Computed values

NbFeNiAs (space group R3m) by r2SCAN+rVV10 => total magnetic moment per atom 0.00 Bohr magnetons per atom
CaCu<sub>3</sub>O<sub>4</sub> (calcium copper oxide) (space group No. 65) by r2SCAN+U+rVV10 => total magnetic moment per atom 0.00 Bohr magnetons per atom
Cu<sub>3</sub>VO<sub>3</sub> (copper vanadium oxide) (space group No. 194) by r2SCAN+U (remark: the magnetic order is undecided) => total magnetic moment per atom 0.30 Bohr magnetons per atom
Na<sub>2</sub>AgCoF<sub>7</sub> (sodium silver cobalt fluoride) (space group No. 15) by r2SCAN+U => total magnetic moment per atom 0.00 Bohr magnetons per atom